Computed values

DFT-PBEsol gives a (101)-oriented surface of orthorhombic Ni4B3 (without spin polarization) a surface energy per unit area of 2.52 J m⁻².

an optimally tuned hybrid with spin-orbit coupling predicts that Ta2As4O15 [P21] has a calculated band gap Eg of 6.54 eV.

r2SCAN+rVV10 predicts that CuMgInTe3 [I-42d, #122] has a net spin moment of 0.00 μ_B/atom.

DFT-r2SCAN predicts that ScTi2N3 [Immm, #71] has a G of 191 GPa and a Young modulus of 463 GPa.

DFT-r2SCAN predicts that MnFe8 [I4/mmm, #139] has a largest atom-resolved magnetic moment of 3.12 μ_B, a saturation magnetisation μ_0M_s of 0.00 T, a magnitude of the spin polarization at the Fermi level of 0.00 % and a ferromagnetic stabilization energy relative to the lowest competing magnetic order of -20 meV per magnetic atom.

DFT-r2SCAN gives full-Heusler Co2CrIn a theoretical density of 8.65 g/cm3, a formation energy ΔEcp relative to the most competing phases of 209 meV/atom, a cohesive energy Ec of 3.63 eV per atom and a density of states at the Fermi energy of 0.83 per eV per atom.

PBE0 predicts that FeGa8Si7O28 [P1] has a calculated band gap Eg of 3.32 eV.

r2SCAN+rVV10 gives a S_i center in In2Te [P-3m1, #164] a binding energy of a single interstitial S atom of 0.15 eV, an effective volume of one added sulfur atom of 43.5 Å^3 and a ΔM_tot of the cell on adding one S atom of 0.00 μ_B.